Within HSE06, a H–Ca defect pair (H_i–Ca_Ga) in gallium mononitride (GaN) (charge +1, spin 1/2, about C1 symmetry, nucleus: Ca with 4 N at 2.20 to 2.28 Å, part of the defect, 2.28 Å from the atom with the most spin) is found to have a CQ(⁴³Ca) of -3.49 MHz, a quadrupole asymmetry parameter of 0.20, a spin density integrated over the atom's Voronoi cell of 0.043 electrons, a Ns↑ − Ns↓ in the atom's PAW sphere of 0.008 electrons, an integrated p spin density inside the atomic PAW sphere of 0.009 electrons and a d contribution to the site's PAW-sphere spin magnetisation of 0.027 electrons.